Calculated properties

Formula, Space group, Theory, Result
monoclinic strontium hexafluorotitanate, P2/c, hybrid DFT (HSE06), computed least direct gap 6.90 eV
triclinic LiCuZnIn₂Te₅, P1, hybrid DFT (HSE06), computed least direct gap 1.59 eV; computed band gap with spin-orbit coupling 1.34 eV